TlSbF₄ (C2) | PBEsol | G_H: 5.56 GPa | VRH-averaged elastic modulus E: 14.78 GPa | isotropic aggregate V_P: 1.943 km s⁻¹
Ni2Ir4GaAl (P4/mmm) | LDA (remark: doubtful) | G_H: 87.10 GPa | VRH-averaged elastic modulus E: 237.4 GPa | elastic stiffness coefficient c11: 477.2 GPa | elastic stiffness coefficient c12: 116.3 GPa | elastic stiffness coefficient c13: 270.9 GPa | elastic stiffness coefficient c33: 324.0 GPa
NaSnF₂I (P2₁/m) | PET-MAD-S 1.6 (machine-learned potential) | G_H: 12.64 GPa | VRH-averaged elastic modulus E: 32.76 GPa | isotropic Poisson ratio (VRH): 0.296 | isotropic aggregate V_P: 3.153 km s⁻¹ | shear sound speed (polycrystalline): 1.696 km s⁻¹ | θ_D^el: 197.7 K
CoCu (Amm2) | PET-OMat-S (machine-learned potential) | G_H: 64.18 GPa | VRH-averaged elastic modulus E: 170.7 GPa | isotropic Poisson ratio (VRH): 0.330 | isotropic aggregate V_P: 5.308 km s⁻¹ | shear sound speed (polycrystalline): 2.676 km s⁻¹ | θ_D^el: 397.5 K
ScPbIO₆ (P312), at the lattice parameters of GaPbIO₆ | r2SCAN | G_H: 37.35 GPa | VRH-averaged elastic modulus E: 102.0 GPa | elastic stiffness coefficient c11: 220.7 GPa | elastic stiffness coefficient c12: 147.1 GPa | elastic stiffness coefficient c13: 85.87 GPa
Mn4GaIn (Cmmm) | SevenNet-l3i5 (machine-learned potential) (remark: doubtful: it relaxed to a cell whose proportions differ from the given one's by over 8%) | G_H: 44.87 GPa | VRH-averaged elastic modulus E: 121.2 GPa | isotropic Poisson ratio (VRH): 0.351 | isotropic aggregate V_P: 4.870 km s⁻¹ | shear sound speed (polycrystalline): 2.332 km s⁻¹ | θ_D^el: 327.4 K
Sc₅In₃ (P6₃/mcm) | MACE-MPA-0 (machine-learned potential) | G_H: 34.18 GPa | VRH-averaged elastic modulus E: 86.88 GPa | ΔE relative to P4/mmm: -13.81 meV atom⁻¹ | isotropic Poisson ratio (VRH): 0.271 | isotropic aggregate V_P: 4.696 km s⁻¹ | shear sound speed (polycrystalline): 2.633 km s⁻¹
InB₄P₂As₃ (Imm2) | GFN1-xTB (tight binding) (remark: doubtful: it relaxed to a cell whose proportions differ from the given one's by over 8%) | G_H: 79.23 GPa | VRH-averaged elastic modulus E: 194.0 GPa | isotropic Poisson ratio (VRH): 0.224 | empirically estimated Vickers hardness: 11.96 GPa | isotropic aggregate V_P: 6.552 km s⁻¹ | shear sound speed (polycrystalline): 3.906 km s⁻¹
TaRhAl₅ (P4/mmm) | PET-OMAD-S (machine-learned potential) | G_H: 64.16 GPa | VRH-averaged elastic modulus E: 164.9 GPa | elastic stiffness coefficient c11: 209.0 GPa | elastic stiffness coefficient c12: 77.67 GPa | elastic stiffness coefficient c13: 86.83 GPa | elastic stiffness coefficient c33: 232.4 GPa
FeCo₄AgGa₂ (P4/mmm) | MACE-MPA-0 (machine-learned potential) | G_H: 53.37 GPa | VRH-averaged elastic modulus E: 144.6 GPa | elastic stiffness coefficient c11: 275.0 GPa | elastic stiffness coefficient c12: 78.54 GPa | elastic stiffness coefficient c13: 157.1 GPa | elastic stiffness coefficient c33: 169.1 GPa
Sr₂AuO₂I (R-3m) | PBEsol | G_H: 17.71 GPa | VRH-averaged elastic modulus E: 47.45 GPa | elastic stiffness coefficient c11: 80.30 GPa | elastic stiffness coefficient c12: 41.63 GPa | elastic stiffness coefficient c13: 29.63 GPa
Ga2AsTe (P63/mmc) | MACE-MPA-0 (machine-learned potential) | G_H: 19.56 GPa | VRH-averaged elastic modulus E: 52.77 GPa | elastic stiffness coefficient c11: 88.12 GPa | elastic stiffness coefficient c12: 47.37 GPa | elastic stiffness coefficient c13: 40.89 GPa | elastic stiffness coefficient c33: 88.67 GPa
MgZrPd₂ (P6₃/mmc) | PET-OMAD-S (machine-learned potential) | G_H: 39.12 GPa | VRH-averaged elastic modulus E: 106.3 GPa | elastic stiffness coefficient c11: 177.8 GPa | elastic stiffness coefficient c12: 89.73 GPa | elastic stiffness coefficient c13: 94.00 GPa | elastic stiffness coefficient c33: 218.8 GPa
Pb₂MnNSb (P4/mmm) | PET-OMat-S (machine-learned potential) (remark: not the ground state) | G_H: 20.38 GPa | VRH-averaged elastic modulus E: 54.25 GPa | elastic stiffness coefficient c11: 80.25 GPa | elastic stiffness coefficient c12: 18.32 GPa | elastic stiffness coefficient c13: 43.67 GPa | elastic stiffness coefficient c33: 148.7 GPa
ordered Sc₄RuZn₀.₅Hg₀.₅ (I4/mmm) | PET-OMat-S (machine-learned potential) | G_H: 31.41 GPa | VRH-averaged elastic modulus E: 81.98 GPa | elastic stiffness coefficient c11: 113.5 GPa | elastic stiffness coefficient c12: 52.42 GPa | elastic stiffness coefficient c13: 58.59 GPa | elastic stiffness coefficient c33: 75.97 GPa
Mg₂PbCl₆ (P-31m) | PBEsol | G_H: 15.35 GPa | VRH-averaged elastic modulus E: 40.62 GPa | elastic stiffness coefficient c11: 63.62 GPa | elastic stiffness coefficient c12: 31.38 GPa | elastic stiffness coefficient c13: 28.47 GPa
Nb₄Si₂BC (P312) | MACE-MPA-0 (machine-learned potential) | G_H: 81.25 GPa | VRH-averaged elastic modulus E: 206.9 GPa | elastic stiffness coefficient c11: 212.9 GPa | elastic stiffness coefficient c12: 77.89 GPa | elastic stiffness coefficient c13: 140.7 GPa | elastic stiffness coefficient c33: 283.8 GPa
SrHg₂InBi (C2/m) | MACE-MPA-0 (machine-learned potential) | G_H: 11.40 GPa | VRH-averaged elastic modulus E: 30.53 GPa | isotropic Poisson ratio (VRH): 0.339 | isotropic aggregate V_P: 2.299 km s⁻¹ | shear sound speed (polycrystalline): 1.135 km s⁻¹ | θ_D^el: 121.4 K
Mg₇S₂Se₂Te₃ (R3m) | PET-OMat-S+D3(BJ) (machine-learned potential) | G_H: 13.96 GPa | VRH-averaged elastic modulus E: 37.89 GPa | elastic stiffness coefficient c11: 66.49 GPa | elastic stiffness coefficient c12: 33.82 GPa | elastic stiffness coefficient c13: 29.33 GPa | elastic stiffness coefficient c33: 81.01 GPa
Sc2PtAl4Si2 (I4/mmm) | SevenNet-0 (machine-learned potential) | G_H: 25.98 GPa | VRH-averaged elastic modulus E: 72.06 GPa | elastic stiffness coefficient c11: 140.7 GPa | elastic stiffness coefficient c12: 78.97 GPa | elastic stiffness coefficient c13: 94.18 GPa | elastic stiffness coefficient c33: 140.3 GPa
LuAgCuAl (F-43m) | PET-OMat-S (machine-learned potential) | G_H: 23.76 GPa | VRH-averaged elastic modulus E: 65.66 GPa | elastic stiffness coefficient c11: 115.3 GPa | elastic stiffness coefficient c12: 81.46 GPa | elastic stiffness coefficient c44: 29.82 GPa | isotropic Poisson ratio (VRH): 0.382
LiHfRhGe (F-43m) | PET-OMAD-S (machine-learned potential) | G_H: 56.06 GPa | VRH-averaged elastic modulus E: 148.9 GPa | elastic stiffness coefficient c11: 182.0 GPa | elastic stiffness coefficient c12: 125.0 GPa | elastic stiffness coefficient c44: 87.94 GPa | isotropic Poisson ratio (VRH): 0.328
Lu₆Zn₄CdSi (Cmmm) | PET-MAD-S 1.6 (machine-learned potential) | G_H: 31.77 GPa | VRH-averaged elastic modulus E: 82.23 GPa | isotropic Poisson ratio (VRH): 0.294 | isotropic aggregate V_P: 3.392 km s⁻¹ | shear sound speed (polycrystalline): 1.832 km s⁻¹ | θ_D^el: 219.9 K
Co₄CuSe₈ (F-43m) | PET-OMat-S (machine-learned potential) | G_H: 16.92 GPa | VRH-averaged elastic modulus E: 46.12 GPa | elastic stiffness coefficient c11: 75.43 GPa | elastic stiffness coefficient c12: 46.24 GPa | elastic stiffness coefficient c44: 18.68 GPa | isotropic Poisson ratio (VRH): 0.363
TaCo₈ (I4/mmm) | SevenNet-0 (machine-learned potential) | G_H: 62.91 GPa | VRH-averaged elastic modulus E: 169.6 GPa | elastic stiffness coefficient c11: 294.0 GPa | elastic stiffness coefficient c12: 98.39 GPa | elastic stiffness coefficient c13: 164.8 GPa | elastic stiffness coefficient c33: 229.8 GPa
Co₃PdNi₄ (C2/m) | SevenNet-0 (machine-learned potential) | G_H: 63.34 GPa | VRH-averaged elastic modulus E: 172.6 GPa | isotropic Poisson ratio (VRH): 0.363 | isotropic aggregate V_P: 5.598 km s⁻¹ | shear sound speed (polycrystalline): 2.599 km s⁻¹ | θ_D^el: 386.4 K
InGeP (R3m) | PET-OMAD-S (machine-learned potential) | G_H: 15.96 GPa | VRH-averaged elastic modulus E: 42.05 GPa | ΔE relative to P63mc: 19.28 meV atom⁻¹ | isotropic Poisson ratio (VRH): 0.317 | isotropic aggregate V_P: 3.306 km s⁻¹ | shear sound speed (polycrystalline): 1.710 km s⁻¹
CoPd₄Ni₂Fe (P4mm) | EAM (force field) | G_H: 53.72 GPa | VRH-averaged elastic modulus E: 145.7 GPa | elastic stiffness coefficient c11: 253.3 GPa | elastic stiffness coefficient c12: 103.6 GPa | elastic stiffness coefficient c13: 152.3 GPa | elastic stiffness coefficient c33: 197.5 GPa
Ba2Pt2Pd2Sb3 (I-4m2) | PET-OMat-S (machine-learned potential) | G_H: 23.87 GPa | VRH-averaged elastic modulus E: 64.60 GPa | elastic stiffness coefficient c11: 102.0 GPa | elastic stiffness coefficient c12: 44.78 GPa | elastic stiffness coefficient c13: 65.21 GPa | elastic stiffness coefficient c33: 113.3 GPa
Ag₈Ge (I4/mmm) | PET-MAD-S 1.6 (machine-learned potential) | G_H: 22.75 GPa | VRH-averaged elastic modulus E: 62.79 GPa | elastic stiffness coefficient c11: 123.5 GPa | elastic stiffness coefficient c12: 57.02 GPa | elastic stiffness coefficient c13: 79.56 GPa | elastic stiffness coefficient c33: 106.7 GPa
ordered In₀.₅Ga₀.₃₇₅Al₀.₁₂₅As (P-4m2) | PET-OMat-S (machine-learned potential) | G_H: 29.47 GPa | VRH-averaged elastic modulus E: 74.54 GPa | elastic stiffness coefficient c11: 98.98 GPa | elastic stiffness coefficient c12: 20.43 GPa | elastic stiffness coefficient c13: 39.19 GPa | elastic stiffness coefficient c33: 80.09 GPa
Ba₃Pb₂Ge₂ (Immm) | PET-OMat-S (machine-learned potential) | G_H: 13.99 GPa | VRH-averaged elastic modulus E: 36.00 GPa | isotropic Poisson ratio (VRH): 0.286 | isotropic aggregate V_P: 2.739 km s⁻¹ | shear sound speed (polycrystalline): 1.499 km s⁻¹ | θ_D^el: 149.3 K